crystal, space group, functional, result
Ba8RhAg6, No. 148, DFT-r2SCAN, nearest neighbours (Ag–Ag) 2.95 Å; nearest neighbours (Ba–Rh) 3.05 Å; nearest neighbours (Ba–Ag) 3.33 Å
AgMg(SeO3)2, No. 12, r2SCAN shifted to the HSE06 gap, refractive index at long wavelengths 2.08; electronic permittivity 4.32; refractive index at 589 nm 3.14; birefringence at long wavelengths 0.549; birefringence at 589 nm 2.503; onset of direct absorption at 1 per μm 2.18 eV